crystal & case & method & remark & shortest Au-Au internuclear distance in the cluster [Å] & nearest-neighbor distance to a surface Se atom [Å] & Bader charge transfer from the cluster to the support (positive when the cluster loses electrons) [e] & cluster-projected net spin moment, Hirshfeld scheme [Bohr magnetons] & cluster–substrate binding energy excluding the relaxation of the detached cluster (positive = bound) [eV] \\
\hline
a 5-atom Au cluster on monolayer MoSe2 & lowest flat-lying form & r2SCAN+rVV10 & the program warned about an electronic state; the flat form isn't level & 2.62 & 2.56 & -0.15 & 0.6 & 2.49 \\